Calculated properties

AM05 gives rhombohedral Pb₂HgSnSe₄ in R3̄m, rhombohedral (remark: doubtful: the gap is so narrow that the bands may be inverted) a hole eff. mass (directional harmonic avg.) of 0.290 m0. PBEsol gives rhombohedral CdSn₂As₂ in R3̄m, rhombohedral (+1.5% [112̄0]/[11̄00] shear strain) (remark: without LO-TO splitting) a highest optical phonon frequency at Γ of 177 cm^-1.